Calculated properties

Hf4CO [P2_1/c]; r2SCAN+rVV10; modulus of rigidity: 111 GPa; Young modulus: 278 GPa
TaNb2Mo2 [I4/mmm]; r2SCAN, with independent particles; film extinction coefficient at 193 nm: 3.07; index of refraction of the film at 193 nm: 1.01; thickness giving an optical density (OD) of 3 at a wavelength of 193 nm: 36 nm
MoRu3 [P6_3/mmc]; r²SCAN; relative spread of the superconducting gap over the Fermi surface (r2SCAN, with any SOC correction): 44 %; λL (clean limit): 43 nm; ξ_clean (r²SCAN, incl. spin-orbit coupling correction, if any): 42 nm; λ × mean-squared phonon energy from r2SCAN (SOC correction included, if any): 349 meV²; logarithmic average phonon frequency ω_log in r2SCAN, including any spin-orbit correction: 20.3 meV
BaRh2Ga2 [I4/mmm]; r²SCAN; formation energy from the elements: -0.71 eV atom⁻¹
Zn4(P2S6)3 [C2/m]; r2SCAN+rVV10; magnetic moment: 0.00 μB per atom
NiGa5 [I4/mcm], (100)-oriented surface, without spin polarization; GGA-PBEsol; vacuum work function: 4.38 eV
ScTcAl [Imma]; r²SCAN; electrical resistivity of a square nanowire 8 nm wide at 300 K (r2SCAN, with any SOC correction): 29.3 μΩ cm; Drude momentum relaxation time of electrons at 300 K in r2SCAN, with any spin-orbit coupling correction included: 8.4 fs; ρph(77 K) from Ziman's formula (r2SCAN, with any SOC correction): 3.53 μΩ cm; r2SCAN plasma frequency: 4.82 eV; temperature coefficient of the phonon-limited resistivity at 300 K (r2SCAN, with any spin-orbit correction): 0.369 % per K; resistivity along the most resistive direction divided by that along the least resistive (r²SCAN, any spin-orbit correction included): 1.30
Ag3SnTe3 [P2_1/c], (001)-oriented surface; r²SCAN; surface energy per unit area: 0.18 J m⁻²
K3V3O8 [P-3m1], (0001)-oriented surface; r²SCAN; surface energy per unit area: 0.41 J m⁻²
CdZn3S4 [P-43m]; r2SCAN+rVV10; modulus of rigidity: 28 GPa; Young modulus: 75 GPa
brunogeierite (Fe2GeO4); r2SCAN, with HSE06's ε∞; low-frequency dielectric constant: 11.5
Cu2BS3 [Cmc2_1], (100)-oriented surface; r²SCAN; vacuum work function: 5.46 eV